dissociative ionization of gaseous ReO$_2$Cl$_3$ into ReO$_2$Cl$_2$ + Cl⁺ + 2 e⁻ by electron impact was studied in CCSD(T)//ωB97X-D3(BJ) (remark: not checked against measurements; some of this molecule's thresholds have a large triples correction), where its reaction threshold energy from thermochemistry at 0 K equals 14.88 eV.

Within optB86b-vdW on r2SCAN geometries, iridium diffusing by the vacancy mechanism in Ni$_2$Al$_3$ in P-3m1 (substitutional on the Ni site, paired with a Ni vacancy, chemical potentials limited by the elemental phases or spontaneous vacancy formation, competing compounds neglected) (remark: the same calculation in r2SCAN missed its lab check; diffusion in real samples may be far faster) is found to have an activation energy of diffusion with equilibrium vacancies, Ni-rich of 4.88 eV and an activation energy of diffusion with equilibrium vacancies, Al-rich of 3.34 eV.

An ordered monolayer of the thiol C8H18S (R-SH → RS* + ½ H2, R = octyl) on uncoated RuAl(110) substrate (molecules packed at 3.19 per nm², 2 to a cell) was studied in rev-vdW-DF2 (remark: r2SCAN+rVV10's magnetism here may be an artefact), where its gauche defect count of the molecular tails equals 0 per cell, its mean molecule–substrate bond count equals 2 per molecule and its avg. bond length, adsorbate S to substrate Ru equals 2.33 angstrom.

Within PBEsol ΔSCF on r2SCAN+rVV10 geometries, a Si atom (in C3H9Si; bonded to 3 C, and to O of the surface) of reacted SiMe3Cl (split into C3H9Si (on O) and Cl (on In)) on bixbyite-phase In$_2$O$_3$(111) after hydroxylation, with 3.4 OH/nm² in bridging positions (θ = 0.56 nm⁻²) (remark: not checked against measurements; other products may be lower) is found to have a Si 2p3/2 binding energy shift relative to Si bonded to 3 C and one Cl in gas-phase SiMe3Cl of -2.63 eV.

Within HISS, Ag on Ga's site in CuAu-I ordered InGaAs2 in P-4m2 (net spin 1 μB at charge -1 and 0 μB at charge -2) (remark: such values missed their lab check) is found to have an emission FWHM at 0 K for electron capture in charge state -1 of 0.10 eV and an emission linewidth at 0 K for hole capture by the -2 charge state of 0.09 eV.

Within transition-state theory with Eckart tunneling on PW6B95-D3(BJ)//ωB97X-D3(BJ), GeH(CH$_3$)$_3$ + Al(CH$_3$)$_3$ → Ge(CH$_3$)$_4$ + AlH(CH$_3$)$_2$ (gas-phase ligand exchange) (remark: not checked against measurements) is found to have a log10 k$_{HPL}$ at 100 °C (k in cm³/molecule/s) of -28.4, a log10 k$_{HPL}$ at 200 °C (k in cm³/molecule/s) of -25.6, a log10 k$_{HPL}$ at 300 °C (k in cm³/molecule/s) of -23.7 and a log10 k$_{HPL}$ at 400 °C (k in cm³/molecule/s) of -22.4.

An O atom (bonded to 1 Si at 1.65 Å, 2 Hf at 2.35 to 2.54 Å and 1 Zr at 2.40 Å; bonded to the added Si; 4.1 Å into the orthorhombic Hf0.5Zr0.5O2 from the electrode's outer plane that the polarization points towards) at Si on Zr's site (3.5 Å into the orthorhombic Hf0.5Zr0.5O2 from the electrode's outer plane that the polarization points towards) in a stack of W(001)/o-Hf$_{0.5}$Zr$_{0.5}$O$_2$/W(001) heterostructure with excess O at an areal density of 6.0 nm⁻² was studied in LAK ΔSCF on r2SCAN geometries (remark: atoms' shifts narrowly missed their lab check; one small model of the interface; the stack has a lower, rebuilt form; atoms move off their sites; the shift's zero is unsure by a few tenths of an eV), where its ΔBE O 1s vs. the mean reference line at 3 to 5.5 Å from the metal in pristine o-Hf$_{0.5}$Zr$_{0.5}$O$_2$ equals 1.80 eV.

Within r2SCAN on r2SCAN+rVV10 geometries, an O atom (in C11H19O2; bonded to C, and to Cu of the surface; one of 2 alike) of reacted 2,2,6,6-tetramethyl-3,5-heptanedione (enol) (split into C11H19O2 (on Cu) and H (on O)) on bare Cu$_2$O (111) substrate (θ = 0.81 nm⁻²) (remark: another termination may be more stable; the surface is metastable, as it has a lower form; includes a rearrangement of the slab; other products may be lower) is found to have a ground-state Bader charge of O of -1.21 e and a peak-to-peak variation of the initial-state oxygen 1s shift among like atoms of 0.10 eV.

Nb6 cluster adsorbed on monolayer MoSe$_2$ (before reaction with the surface) was studied in r2SCAN+rVV10 (remark: this method missed its lab check), where its total energy difference, heaped or upright configuration minus flat-lying configuration equals -2.57 eV.

the ligand-loss step (cyclo[C(CHCH$_3$)CHCHCHCH])Ir(COD)(ad) → cyclo[C(CHCH$_3$)CHCHCHCH](ad) + Ir(COD)(ad) on the (111) facet of Ir (cod: 1,5-cyclooctadiene) was studied in harmonic transition-state theory on r2SCAN+rVV10//rev-vdW-DF2 (remark: the same calculation in rev-vdW-DF2 missed its lab check on barriers; an adsorbate's ring lies on the surface, and has nearly left its metal), where its base-10 logarithm of the forward reaction rate constant in s⁻¹ at 200 °C equals 9.2, its base-10 logarithm of the forward reaction rate constant in s⁻¹ at 300 °C equals 10.0 and its base-10 logarithm of the forward reaction rate constant in s⁻¹ at 400 °C equals 10.5.

Within r2SCAN+rVV10, the etch step (*O)3Si(OH) + HF(g) + H2O(g) → (*O)3SiF + H2O(g) + H2O(g) (HF replacing OH, with H2O as the proton's relay) on SiO$_2$(101) (α-cristobalite) with a surface hydroxyl density of 4.9 nm⁻² in the form of single silanols (surface unit cell of 1.63 nm²) (remark: not checked against measurements) is found to have an E$_{coads}$ of both molecules before reaction (negative if bound) of -1.48 eV, an energy of reaction between the separated reactants and the separated products of -0.24 eV, an overall reaction energy at the most favorable site found, separated reactants to separated products of -0.34 eV, a final-state energy before desorption, relative to the separated reactants of -1.50 eV and a total desorption energy of both gaseous products of 1.26 eV.

CH$_3$C(O)$_2$CHC(CH$_3$)O* dissociation into CH$_3$C(CH)O* and CH$_3$C(O)O* on Pt(111) was studied in RPBE//rev-vdW-DF2 (remark: not checked against measurements), where its surface reaction energy ΔE, each adsorbate in its own cell equals -1.78 eV.

An O atom (bonded to 1 In and 3 Zn; 2.47 Å from the defect) at interstitial H (charge +1; as a hydroxyl; nearest metals Zn at 2.4 Å, Zn at 2.4 Å, Zn at 2.5 Å, Zn at 2.7 Å and In at 2.7 Å) in amorphous oxide with a metal composition of In:Ga:Zn = 1:1:4 was studied in r²SCAN (remark: such values missed their lab check; a learned potential made the glass), where its ¹⁷O quadrupole coupling constant (C_Q) equals 3.96 MHz and its EFG tensor asymmetry equals 0.27.

An O atom (bonded to 1 In and 3 Zn; 2.55 Å from the defect) at an O vacancy with one H 2.3 Å away (charge -1; as H on metal; the missing O was bonded to 1 In and 3 Zn; the metals nearest to the vacant site are In at 1.9 Å, Zn at 2.0 Å, Zn at 2.2 Å, Zn at 2.2 Å and In at 3.0 Å) in amorphous In-Zn-O with In:Zn = 1:1 was studied in HSE06 on r2SCAN geometries (remark: such values missed their lab check; a learned potential made the glass; it may ionize in a larger cell; metals trap two of the electrons, and in HSE06 such forms are almost never as stable as charge +1), where its ¹⁷O quadrupole coupling constant (C_Q) equals 3.15 MHz.

An In atom (bonded to 6 O; 2.61 Å from the defect) at interstitial H (charge -1; as a hydroxyl; nearest metals Zn at 2.5 Å, In at 2.6 Å, In at 2.7 Å, In at 2.7 Å and In at 2.7 Å) in amorphous InGaZnO4 (cooled at 3 K/ps) was studied in r²SCAN (remark: not checked against measurements; a learned potential made the glass; metals trap two of the electrons, and in HSE06 such forms are almost never as stable as charge +1; includes a lasting rearrangement of the glass; without the cell's charged background, about 0.2 eV higher per unit of positive charge; with the core hole its sign may differ), where its initial-state In 1s core-level shift (CLS) from the mean In binding energy in the defect-free film equals 0.06 eV and its In 1s binding energy shift in the initial-state approximation, relative to the same atom without the defect equals 0.02 eV.

Within GGA-PBEsol, the band of the symmetric N-H stretch of weakly hydrogen-bonded NH2 bonded to Si (one mode per cell) at the reacting site before the step N-H* + SiCl4 → N-SiCl3* + HCl on (0001) surface of β-Si$_3$N$_4$ bearing 6.0 NH$_2$ and 6.0 NH per square nanometer (1.5 nm² supercell) (remark: not checked against measurements) is found to have an infrared band strength per cell for out-of-plane polarisation of 2.7 km/mol.

Within r²SCAN, a free-standing 1.16 nm thick (111) film of TiAl in P4/mmm (indices of the four-atom cell, 5 atomic layers) (remark: this method missed its lab check on elements' work functions; magnetic here, unlike the bulk, perhaps spuriously) is found to have a work function Φ of 4.34 eV.

Within r²SCAN, a Ga atom (bonded to 4 O; 3.65 Å from the defect) at interstitial H (charge -1; as a hydroxyl; nearest metals Zn at 2.7 Å, Ga at 2.7 Å, Ga at 2.9 Å, In at 2.9 Å and Ga at 3.2 Å) in amorphous oxide with a metal composition of In:Ga:Zn = 1:3:2 (remark: not checked against measurements; a learned potential made the glass; metals trap two of the electrons, and in HSE06 such forms are almost never as stable as charge +1; without the cell's charged background, about 0.2 eV higher per unit of positive charge; with the core hole its sign may differ) is found to have an initial-state Ga 1s core-level shift (CLS) from the mean Ga binding energy in the defect-free film of 0.67 eV and a Ga 1s binding energy shift in the initial-state approximation, relative to the same atom without the defect of 0.08 eV.

Within HSE06, Ga on Al's site next to Zn on Al's site in wurtzite AlN in P63mc (charge 0, spin 1/2, about Cs symmetry) is found to have a combined contribution of all aluminum atoms to the net spin magnetisation of 0.00 electrons, a combined contribution of all gallium atoms to the net spin magnetisation of 0.00 electrons, a combined contribution of all nitrogen atoms to the net spin magnetisation of 0.95 electrons and a combined contribution of all zinc atoms to the net spin magnetisation of 0.05 electrons.

Within DD-PBE0 on HSE06 geometries, a V$_{Si}$-Ti$_{Hf}$ pair in zircon-type HfSiO$_4$ (charge -1, spin 1/2, about C2v symmetry, nucleus: Ti with 6 O at 1.75 to 2.37 Å, part of the defect, 3.43 Å from the atom with the most spin) is found to have an integrated spin magnetization in the atom's Voronoi volume of 0.000 electrons.

Within rev-vdW-DF2, the reaction SiH3N(CH3)2* → SiH2N(CH3)2* + H* on Si-terminated NbSi2(10-12) precovered with 3.9 N(CH3)2 per nm² (1.53 nm² cell) (remark: this method missed its lab check on clean surfaces' barriers; an adsorbed state may be short-lived; the layer rearranges into a higher form than its reference, and a lower one may exist; getting through the layer probably has a higher barrier; no saddle, as the path falls straight to the products; the top lies below the separated reactants or products) is found to have an energy of the highest point on the proposed path relative to the adsorbed reactant of -0.04 eV.

an unsupported (111) nanosheet comprising 6 cationic layers of orthorhombic Pca21-ZrO$_2$ (polar axis c, with 1 × (OH⁻ added on the positive face and H⁺ added on the negative face), doped with 1 Ge for Zr per 46 Å² cell, dopants in the middle layers) was studied in LDA on r2SCAN+rVV10 geometries (remark: not checked against measurements), where its Ge solution energy with rutile GeO$_2$ as reactant and monoclinic ZrO$_2$ as product equals 1.140 eV per Ge.

A Tc-on-Ga substitution in wurtzite gallium nitride in #186 (charge +2, spin 1, about C3v symmetry, nucleus: Tc with 4 N at 1.90 to 1.92 Å, part of the defect and with the most spin) was studied in HSE06 (remark: not checked against measurements), where its ⁹⁹Tc nuclear quadrupole coupling constant (NQCC), eQV_zz/h equals -3.13 MHz and its asymmetry parameter of the electric-field-gradient (EFG) tensor equals 0.00.

A Ru$_{Si}$ center in IrSi in Pnma was studied in r²SCAN (remark: not checked against measurements), where its solution energy of Ru relative to bulk Ru and bulk Si equals 3.61 eV.